{"formula": "monoclinic CuAgGa2Br8", "sg": "C2, No. 5", "xc": "DFT-r2SCAN", "remark": "doubtful", "direction-averaged hole mass mh (harmonic mean) [m₀]": 4.572}
{"formula": "tetragonal KBaSb", "sg": "P4/nmm, No. 129", "xc": "mBJ", "remark": "doubtful", "direction-averaged hole mass mh (harmonic mean) [m₀]": 1.373}